With RPBE + harmonic transition-state theory on rescaled rev-vdW-DF2 geometries and vibrations, we obtain for carbon ingress at the (111) face of palladium (1.7 C atoms/nm², from its most stable site on the surface to that up to 2.15 Å deep) a log₁₀(k/s⁻¹) at 200 °C of 10.9, a log₁₀(k/s⁻¹) at 300 °C of 11.2 and a log₁₀(k/s⁻¹) at 400 °C of 11.5.